| formula | case | functional | remark | change in adsorption energy from the clean surface (positive if weaker) [eV] |
|---|---|---|---|---|
| N2H4* on Rh(211) at an acac precoverage of 1.7 nm⁻² | 1.78 nm² cell, acac: acetylacetonate | rev-vdW-DF2 | this method missed its lab check on clean surfaces; the clean surface's cell may differ in width | -0.07 |
| CH3 on C6H6/Mo(110) at a precoverage of 1.7 C6H6/nm² | surface cell area 1.75 nm² | r2SCAN+rVV10//rev-vdW-DF2 | the same calculation in rev-vdW-DF2 missed its lab check on clean surfaces; the clean surface's cell may differ in width | 0.08 |
| CH3CHI adsorbed on Ru(0001) precovered with 1.3 dmbd per nm² | 1.59 nm² cell, dmbd: 2,3-dimethylbutadiene | rev-vdW-DF2 | this method missed its lab check on clean surfaces; the clean surface's cell may differ in width | 0.10 |